DFT results

PET-OMat-S (machine-learned potential) gives Pt<sub>3</sub>Al<sub>3</sub>Ti<sub>2</sub> in R-3m (1:1 superlattice) a K<sub>0</sub> of 161 GPa.